Calculated properties

- clean (110) surface of molybdenum, C atom (in CH3; bonded to 3 H, and to 3 Mo of the surface) of reacted SiMe2(NMe2)2 (split into C5H15N2Si (on Mo) and CH3 (on Mo)), at a coverage of 0.89/nm²: r2SCAN ΔSCF on r2SCAN+rVV10 geometries (remark: its lab check passed, but had no case like this; other products may be lower) core-level C 1s binding energy (from the Fermi level, calibrated to one measured line) 284.28 eV